## Sc2PtSi2 in P4/mbm, tetragonal
r2SCAN results
electric field gradient Vzz at Sc: -2.02 ×10²¹ V/m²
ηQ(Sc): 0.31
magnitude of the Sc quadrupole coupling constant: 10.8 MHz
frequency of the uppermost Sc NQR line: 2.29 MHz
electric field gradient Vzz at Si: -2.52 ×10²¹ V/m²
ηQ(Si): 0.53

## hexagonal TcOF4
r2SCAN+rVV10 results
electric field gradient Vzz at Tc: 27.8 ×10²¹ V/m²
ηQ(Tc): 0.20
magnitude of the Tc quadrupole coupling constant: 86.6 MHz
frequency of the uppermost Tc NQR line: 14.4 MHz
electric field gradient Vzz at O: -2.15 ×10²¹ V/m²
ηQ(O): 0.49

## Sr2Pt2Bi3 in C2/m, monoclinic
r2SCAN+rVV10 results
electric field gradient Vzz at Sr: 4.86 ×10²¹ V/m²
ηQ(Sr): 0.79
magnitude of the Sr quadrupole coupling constant: 35.9 MHz
frequency of the uppermost Sr NQR line: 5.67 MHz

## AcFe3(BO3)4 in R32, rhombohedral
r2SCAN+U results
electric field gradient Vzz at Fe: 1.40 ×10²¹ V/m²
ηQ(Fe): 0.65
electric field gradient Vzz at Ac: -16.1 ×10²¹ V/m²
ηQ(Ac): 0.00

## Cs2NaCrCl6 in Fm-3m
r2SCAN+U+rVV10 results
electric field gradient Vzz at Cs: 0.00 ×10²¹ V/m²
electric field gradient Vzz at Na: 0.00 ×10²¹ V/m²
electric field gradient Vzz at Cr: 0.00 ×10²¹ V/m²
electric field gradient Vzz at Cl: 12.6 ×10²¹ V/m²
ηQ(Cl): 0.00
magnitude of the Cl quadrupole coupling constant: 24.8 MHz

## MnPd5Cu4 in P4/mmm, tetragonal
r2SCAN results
electric field gradient Vzz at Mn: -0.40 ×10²¹ V/m²
ηQ(Mn): 0.00
magnitude of the Mn quadrupole coupling constant: 3.23 MHz
frequency of the uppermost Mn NQR line: 0.968 MHz

## CaSn4Se6 in P1, triclinic
r2SCAN+rVV10 results
electric field gradient Vzz at Ca: 0.95 ×10²¹ V/m²
ηQ(Ca): 0.92
magnitude of the Ca quadrupole coupling constant: 0.937 MHz
frequency of the uppermost Ca NQR line: 0.183 MHz

## Ca2ZrPt3Si4 in P-4m2
r2SCAN results
electric field gradient Vzz at Ca: 1.22 ×10²¹ V/m²
ηQ(Ca): 0.60
magnitude of the Ca quadrupole coupling constant: 1.20 MHz
frequency of the uppermost Ca NQR line: 0.247 MHz
electric field gradient Vzz at Zr: 3.14 ×10²¹ V/m²
ηQ(Zr): 0.00

## AgPtAsO6 in P-31c, trigonal
r2SCAN results
electric field gradient Vzz at Ag: 0.88 ×10²¹ V/m²
ηQ(Ag): 0.00
electric field gradient Vzz at As: 3.29 ×10²¹ V/m²
ηQ(As): 0.00
magnitude of the As quadrupole coupling constant: 24.8 MHz
frequency of the uppermost As NQR line: 12.4 MHz

## W4Cr2Al3C3 in C2/c
r2SCAN results
electric field gradient Vzz at Cr: 1.80 ×10²¹ V/m²
ηQ(Cr): 0.62
magnitude of the Cr quadrupole coupling constant: 6.52 MHz
frequency of the uppermost Cr NQR line: 3.46 MHz

## ScPtSi3 in Cmmm, orthorhombic
r2SCAN results
electric field gradient Vzz at Sc: 0.81 ×10²¹ V/m²
ηQ(Sc): 0.39
magnitude of the Sc quadrupole coupling constant: 4.32 MHz
frequency of the uppermost Sc NQR line: 0.911 MHz

## ScRhP in Pnma, orthorhombic
r2SCAN results
electric field gradient Vzz at Sc: -1.74 ×10²¹ V/m²
ηQ(Sc): 0.63
magnitude of the Sc quadrupole coupling constant: 9.25 MHz
frequency of the uppermost Sc NQR line: 1.90 MHz
electric field gradient Vzz at Rh: 4.59 ×10²¹ V/m²
ηQ(Rh): 0.54